DFT results

* In<sub>2</sub>ScAlN<sub>4</sub> in P2/m: PET-OMat-S+D3(BJ) (machine-learned potential) volume 11.3 Å³/atom
* PdNiGe in P4/nmm: r²SCAN density of states within about 0.2 eV of the Fermi level 0.155 states/eV per atom
* (010) PtZnGa<sub>8</sub> surface in C222, 17.3 Å film: GGA-PBE mean distance to the nearest neighbour 2.583 Å, distance between the film's outermost nuclei 14.47 Å, shortest distance between two atoms 2.560 Å
* NbW<sub>2</sub>MoS<sub>8</sub> in P-6m2, arsenic-for-sulfur substitution (site 1 of 4), 1 in 24: optB88-vdW (remark: doubtful) density of states within about 0.4 eV of the Fermi level 0.281 states/eV per atom
* Ag<sub>2</sub>AlGaSe<sub>2</sub>Te<sub>2</sub> in C2: HSE calculated band gap 1.62 eV
* magnesium silicide, (111) film, about 15 Å thick, with Be for the outermost Mg: GGA-PBEsol calculated smallest direct gap 0.881 eV
* In5AsSb4 in I-4m2, (100) surface, 9.3 Å film: GGA-PBE ionization energy 4.60 eV
* TiSnSe<sub>4</sub> in P2/m: LDA (remark: without LO-TO splitting) highest zone-center phonon frequency 281 cm-1